Simulation summary

calcium vanadium oxide (Ca2VO3) (space group P-3m1), transition: Néel; HSE06 fit to orders; Curie–Weiss temperature ΘCW from a spin-model fit to HSE06 energies of magnetic orders: -595 K
MnPdO4 (space group P21/c), transition: Néel; HSE06 fit to orders; Curie–Weiss temperature ΘCW from a spin-model fit to HSE06 energies of magnetic orders: -42 K
Cr7(PO4)6 (space group P-1), transition: Néel; HSE06 fit to orders; Curie–Weiss temperature ΘCW from a spin-model fit to HSE06 energies of magnetic orders: -95 K
Magnéli phase V4O7, transition: either; HSE06 fit to orders; Curie–Weiss temperature ΘCW from a spin-model fit to HSE06 energies of magnetic orders: 34 K; vs experimental value: Curie-Weiss temperature -20 K (fit above the metal-insulator transition)
NaCr3O8 (space group C2/m), transition: Néel; HSE06 fit to orders; Curie–Weiss temperature ΘCW from a spin-model fit to HSE06 energies of magnetic orders: -3 K
scandium vanadium oxide (Sc2V2O7) (space group C2/m), transition: either; HSE06 fit to orders; Curie–Weiss temperature ΘCW from a spin-model fit to HSE06 energies of magnetic orders: 136 K
copper chromium oxide (CuCrO2) (space group P6_3/mmc), transition: Néel; HSE06 fit to orders; Curie–Weiss temperature ΘCW from a spin-model fit to HSE06 energies of magnetic orders: -100 K; vs experimental value: CuCrO2 (R-3m): Curie-Weiss temperature -199 K
calcium chromium fluoride (CaCrF5) (space group C2/c), transition: Néel; HSE06 fit to orders; Curie–Weiss temperature ΘCW from a spin-model fit to HSE06 energies of magnetic orders: -10 K; vs experimental value: Curie-Weiss temperature -28 K (powder, magnetic susceptibility)
magnesium manganese titanium oxide (MgMnTi2O6) (space group R3), transition: Néel; HSE06 fit to orders; Curie–Weiss temperature ΘCW from a spin-model fit to HSE06 energies of magnetic orders: -23 K
bismuth nickel oxide (Bi2NiO6) (space group P4_2/mnm), transition: Néel; HSE06 fit to orders; Curie–Weiss temperature ΘCW from a spin-model fit to HSE06 energies of magnetic orders: -31 K
Mg2FeO2(BO3) (space group Pbam), transition: Néel; HSE06 fit to orders; Curie–Weiss temperature ΘCW from a spin-model fit to HSE06 energies of magnetic orders: -10 K
yttrium manganese iron oxide (Y2MnFeO6) (space group P2_1/c), transition: Curie; HSE06 fit to orders; Curie–Weiss temperature ΘCW from a spin-model fit to HSE06 energies of magnetic orders: -337 K